With r2SCAN+rVV10, we obtain for monoclinic (P21/c) Hf0.5Zr0.5O2 with V on 12.5% of the cation sites and N on 6.25% of the anion sites (stress-free, one quasi-random Hf14Zr14V4O60N4 cell) a mean static k value at fixed strain of 20.2, a smallest principal component of the clamped static dielectric tensor of 16.5, a median principal value of the static relative permittivity tensor, constant strain of 21.8 and a maximum principal value of the clamped static dielectric tensor (constant strain) of 22.4.
Calculations on tetragonal (P42/nmc) HfO2 with Si on 3.12% of the cation sites and Sn on 3.12% of the cation sites (stress-free, one quasi-random Hf30SiSnO64 cell) with DFT-r2SCAN (remark: the same calculation in r2SCAN+rVV10 missed its lab check; the tetragonal cell is distorted, and is tetragonal only on average) yield a mean static k value at fixed strain of 31.4, a smallest principal component of the clamped static dielectric tensor of 18.1, a median principal value of the static relative permittivity tensor, constant strain of 34.2 and a maximum principal value of the clamped static dielectric tensor (constant strain) of 41.8.
With DFT-PBEsol, we obtain for m-HfO₂ (space group P21/c) with substitutional La at 3.12% and Gd at 3.12% of cation sites plus charge-compensating vacancies at 1.56% of O sites (stress-free, one quasi-random Hf30LaGdO63 cell) a mean static k value at fixed strain of 18.7, a smallest principal component of the clamped static dielectric tensor of 15.7, a median principal value of the static relative permittivity tensor, constant strain of 19.6 and a maximum principal value of the clamped static dielectric tensor (constant strain) of 20.9.
Calculations on vacancy-compensated Ba-doped HfO₂ (monoclinic, P21/c) with 3.12% Ba on cation sites and 1.56% vacancies on O sites (clamped to the polar phase's (001) plane at -3% biaxial strain, in its own lowest orientation, one quasi-random Hf31BaO63 cell) with DFT-r2SCAN (remark: not checked against measurements) yield a mean static k value at fixed strain of 16.9, an out-of-plane static dielectric constant (constant strain, long axis parallel to the film normal, twofold axis perpendicular to it) of 15.2, a mean optical dielectric constant of 4.59, a smallest principal component of the clamped static dielectric tensor of 14.5, a median principal value of the static relative permittivity tensor, constant strain of 17.9 and a maximum principal value of the clamped static dielectric tensor (constant strain) of 18.4.
With DFT-PBEsol, we obtain for monoclinic (P21/c) HfO2 with Mg on 3.12% of the cation sites and compensating vacancies on 1.56% of the O sites (clamped to the polar phase's (001) plane at 0% biaxial strain, in its own lowest orientation, one quasi-random Hf31MgO63 cell) (remark: not checked against measurements) a mean static k value at fixed strain of 17.9, an out-of-plane static dielectric constant (constant strain, long axis parallel to the film normal, twofold axis perpendicular to it) of 15.2, a mean optical dielectric constant of 4.90, a smallest principal component of the clamped static dielectric tensor of 14.8, a median principal value of the static relative permittivity tensor, constant strain of 19.2 and a maximum principal value of the clamped static dielectric tensor (constant strain) of 19.7.
Calculations on vacancy-compensated Y-doped Hf₀.₅Zr₀.₅O₂ (monoclinic, P21/c) with 6.25% Y on cation sites and 1.56% vacancies on O sites (clamped to the polar phase's (001) plane at +1% biaxial strain, in its own lowest orientation, one quasi-random Hf15Zr15Y2O63 cell) with DFT-r2SCAN (remark: not checked against measurements) yield a mean static k value at fixed strain of 19.2, an out-of-plane static dielectric constant (constant strain, long axis parallel to the film normal, twofold axis perpendicular to it) of 16.4, a mean optical dielectric constant of 4.63, a smallest principal component of the clamped static dielectric tensor of 16.1, a median principal value of the static relative permittivity tensor, constant strain of 20.5 and a maximum principal value of the clamped static dielectric tensor (constant strain) of 21.0.
With DFT-r2SCAN, we obtain for polar orthorhombic (Pca21) Hf₀.₅Zr₀.₅O₂ with Lu on 18.8% of the cation sites and compensating vacancies on 4.69% of the O sites (stress-free, one quasi-random Hf13Zr13Lu6O61 cell) (remark: the polar phase is strongly distorted) a mean static k value at fixed strain of 24.3, an ε11^S (static, a = long axis) of 21.3, a clamped static relative permittivity along b of 24.7 and a low-frequency dielectric constant along [001], the polar axis, at constant strain of 26.9.
With r2SCAN+rVV10, we obtain for tetragonal HfO₂ (P42/nmc) whose cation sites are 12.5% Y and 6.25% Ti and whose O sites are 3.12% vacant for charge compensation (stress-free, one quasi-random Hf26Y4Ti2O62 cell) (remark: this method missed its lab check; the tetragonal cell is distorted, and is tetragonal only on average) a mean static k value at fixed strain of 28.9, a smallest principal component of the clamped static dielectric tensor of 25.5, a median principal value of the static relative permittivity tensor, constant strain of 28.2 and a maximum principal value of the clamped static dielectric tensor (constant strain) of 33.1.